[RPBE at r2SCAN's lattice] ferroelectric orthorhombic HfO2, hafnium-site yttrium adjacent to oxygen-site carbon, charge -1, at a 4-fold site of O, C1 symmetry, local vibrational mode: the only one, an asymmetric Hf-C-Hf stretch (remark: its lab check passed, but had no case like this): harmonic wavenumber = 851 cm-1
[DFT-PBEsol] bare (10-10) facet of GaN, band of the antisymmetric Ga-N stretch of N bonded to three Ga and Hf (the 2nd highest in wavenumber of 3 such; 2 modes per cell) at the reacting site after the step Hf(NMe2)4 → Hf(NMe2)3* + NMe2*, 1.0 nm² surface cell (remark: the product may have lower forms): harmonic wavenumber (intensity-weighted mean) = 590 cm-1
[rev-vdW-DF2] α-cristobalite SiO2(101) slab bearing 4.9 single silanols (≡Si-OH) per square nanometer of surface, band of the rock of OH2 bonded to La (mixed with the wag of OH2 bonded to La; one mode per cell) at the reacting site after the step La-O-H* + Hf(NMe2)4 → La-O-Hf(NMe2)3* + HNMe2 (earlier: LaCp3 binds at O-H and loses Cp as CpH, then H2O replaces the grafted group's Cp with OH, releasing CpH (twice)), 1.6 nm² surface cell (remark: such values missed their lab check in r2SCAN+rVV10; other bonds also changed, which the equation doesn't show; the product may have lower forms): harmonic wavenumber = 788 cm-1
[rev-vdW-DF2] Ge(100)-(2×1), with one SH and one H on each dimer, and every SH on the same side of the row, band of the S-H stretch of weakly hydrogen-bonded SH bonded to Ge (2 modes per cell) at the reacting site before the step S-H* + MoO2Cl2 → S-MoO2Cl* + HCl, 1.3 nm² cell: harmonic wavenumber (intensity-weighted mean) = 2491 cm-1
[r2SCAN+rVV10] amorphous InGaZnO4 with 6.9 OH/nm², band of the bend of OH bonded to Ga and In (one mode per cell) at the reacting site after the step O-H* + O-SiH2(NHtBu)* → (O)2SiH2* + tBuNH2 (earlier: SiH2(NHtBu)2 binds at O-H and loses NHtBu as tBuNH2), 1.2 nm² surface cell (remark: such values missed their lab check in r2SCAN+rVV10; one small patch, and a learned potential made the glass; the product may have lower forms): harmonic wavenumber = 951 cm-1, harmonic wavenumber with D in place of H = 716 cm-1
[rev-vdW-DF2] Ru(0001) with 0.25 ML of O in hcp hollows, (2×2), band of the symmetric C-H stretch of CH3 bonded to Ru (one mode per cell) at the reacting site after the step InMe3 → InMe2* + Me*, 1.0 nm² surface cell (remark: such values missed their lab check in r2SCAN+rVV10; the product may have lower forms): harmonic wavenumber = 2869 cm-1
[r2SCAN+rVV10] bare Mo(110) surface, band of the Si-C stretch of CH3 bonded to Si (one mode per cell) at the reacting site before the step F* + SiMe3* → SiMe3F (earlier: SiMe3F dissociates at its bond to F), 1.1 nm² surface cell (remark: such values missed their lab check in r2SCAN+rVV10): harmonic wavenumber = 664 cm-1
[r2SCAN+rVV10] H-terminated Si(100)-(2×1) (one H per dimer atom), gain peak (mostly the Si-H stretch of SiH bonded to three Si; the higher in wavenumber of 2 such) in the infrared difference spectrum (after less before, reacting groups only, field normal to the surface, 20 cm-1 line width) of the step Si-H* + Hf(NEt2)4 → Si-Hf(NEt2)3* + HNEt2, 1.2 nm² surface cell (remark: the product may have lower forms): harmonic wavenumber = 2188 cm-1
[HSE06 at r2SCAN's lattice] HfO4Zr (Pc, monoclinic), native oxygen interstitial adjacent to hafnium-site silicon, polar orthorhombic phase, Hf and Zr in alternate (001) planes, charge +2, at a 4-fold site of O, C1 symmetry, local vibrational mode: the 2nd highest of 5 (remark: its lab check passed, but had no case like this): harmonic wavenumber = 934 cm-1
[DFT-r2SCAN] sapphire (Al2O3), aluminum-site carbon adjacent to aluminum-site carbon, charge -2, Ci symmetry, local vibrational mode: the highest of 5, shared by the defect's C and C (remark: its lab check passed, but had no case like this): harmonic wavenumber = 1930 cm-1, harmonic wavenumber (¹³C in place of ¹²C at both of the defect's C) = 1858 cm-1
[RPBE at r2SCAN's lattice] sphalerite (SZn), hydrogen interstitial adjacent to a hydrogen interstitial, charge 0, D2d symmetry, local vibrational mode: the 2nd highest of 4, mainly a rattling of the whole H2 molecule, 2-fold degenerate: harmonic wavenumber (64-site cell, one k-point) = 756 cm-1
[r2SCAN+rVV10] Si0.25Ge0.75(001)-2×1 (clean), band of the symmetric As-H stretch of AsH2 bonded to Si (one mode per cell) at the reacting site after the step AsH3(g) → AsH2* + H* (at the two atoms of one dimer (bare Si and bare Si)), 2.5 nm² surface cell (remark: the product may have lower forms): harmonic wavenumber = 2130 cm-1, anharmonic wavenumber (Morse estimate) = 2049 cm-1, harmonic wavenumber with D in place of H = 1516 cm-1